{"compound": "α-Al2O3", "system": "H_i–Zr_Al, charge +1, spin 1/2, about C1 symmetry, nucleus: Zr with 1 H at 1.93 Å and 6 O at 1.99 to 2.14 Å, part of the defect, 1.93 Å from the atom with the most spin", "method": "DD-PBE0 on HSE06 geometries", "remark": "this charge is never the stable one; the isotropic part is numerically unsure by about 3 MHz; the isotropic part lacks core polarization", "⁹¹Zr isotropic hyperfine coupling constant [MHz]": -59.7}
{"compound": "GaN", "system": "V_N–In_Ga, charge +2, spin 1/2, about Cs symmetry, nucleus: Ga with 4 N at 1.92 to 2.01 Å, 5.19 Å from the atom with the most spin", "method": "r2SCAN on HSE06 geometries", "remark": "rough, as it's sensitive to the k-mesh; the isotropic part lacks core polarization; in a test radical the isotropic part was over 25% off the all-electron value", "gallium-69 contact hyperfine constant [MHz]": 20.6, "Ga-69 dipolar hyperfine constant A_dip (A∥ = A_iso + 2A_dip) [MHz]": 1.71}
{"compound": "AlN", "system": "Si_Al–Hf_Al, charge +1, spin 1/2, about C1 symmetry, nucleus: Si with 4 N at 1.73 to 1.78 Å, part of the defect, 3.25 Å from the atom with the most spin", "method": "r2SCAN on HSE06 geometries", "remark": "sensitive to the k-mesh", "site spin magnetisation (Voronoi-cell integration) [electrons]": 0.020}
{"compound": "MgZnO2 (Pmc21) with Ta on 6.25% of the Mg sites (1.3×10²¹ cm⁻³)", "system": "ordered alloy, periodic array of neutral dopants, at the undoped r2SCAN lattice, site symmetry 1, no spin-orbit coupling", "method": "LAK on r2SCAN geometries", "remark": "not checked against measurements; another form is close in energy, and other methods may prefer it", "Fermi level referenced to the CBM in the charged, jellium-compensated undoped cell with as many conduction electrons [eV]": 1.086}
{"compound": "α-cristobalite SiO2(101) with 4.9 single silanols per nm²", "system": "band of the O-H stretch of weakly hydrogen-bonded OH bonded to Si (one mode per cell) at the reacting site before the step O-SiMe3* + InMe3 → O-InMe2* + SiMe4 (earlier: SiMe3(NMe2) binds at O-H and loses NMe2 as HNMe2), 1.6 nm² cell", "method": "DFT (PBEsol)", "remark": "not checked against measurements; rough, from few k-points", "infrared band strength per cell, summed over the two in-plane axes [km/mol]": 420}
{"compound": "otherwise H-covered Si(001)-2×1", "system": "reaction PCl3(g) → PCl2* + Cl* (dissociative adsorption) at neighbouring atoms of two dimers in one row (bare Si and bare Si), 2.36 nm² cell", "method": "rev-vdW-DF2//r2SCAN+rVV10", "remark": "r2SCAN+rVV10 missed its lab check on barriers", "forward reaction barrier from the adsorbed state [eV]": 0.09, "ΔE‡ measured from the infinitely separated reactants [eV]": -1.16, "reverse activation energy [eV]": 2.09}
{"compound": "monoclinic Ga2O3", "system": "point defect Cd_Ga, charge 0, spin 1/2, on the Ga site with 6 O at a mean 2.00 Å, about C1 symmetry, nucleus: O with 2 Ga at 1.88 to 2.02 Å and 1 Cd at 2.17 Å, with the most spin", "method": "DD-PBE0 on HSE06 geometries", "isotropic hyperfine parameter a for ¹⁷O [MHz]": -38.3, "¹⁷O dipolar hyperfine coupling T (A∥ = a_iso + 2T) [MHz]": -85.9, "eQV_zz/h at the ¹⁷O nucleus [MHz]": -9.65, "site spin magnetisation (Voronoi-cell integration) [electrons]": 0.544}
{"compound": "Ti diffusion along the symmetrical [1-10] tilt boundary (Σ = 3, (112) boundary plane) in body-centred cubic W", "method": "r2SCAN meta-GGA", "remark": "this method missed its lab check", "Q ∥ [1-10] (incl. any defect formation) [eV]": 4.91, "Q ∥ [11-1] (incl. any defect formation) [eV]": 4.85, "minimum activation energy over directions, referenced to bulk diffusion [eV]": -0.72, "Qgb,min − Q_bulk + E_seg [eV]": -0.58}